DFT results

Σ5 (210)[001] symmetric tilt GB in CsCl-type RuAl with Ti on Ru sites, 0.84 solute atoms per nm² by DFT-PBEsol (remark: not checked against measurements) → segregation energy from the same sort of site in bulk RuAl (negative if bound) (most stable site) -1.91 eV